DFT results

Formula, Space group, Method, Remark, "E_mix (ref. LaYAl2 and LaYGa2, both Fm-3m) [meV per atom]"
tetragonal GaAlYLa, I-4m2, LDA (VWN), doubtful: it includes the strain energy of another functional's geometry, 10.98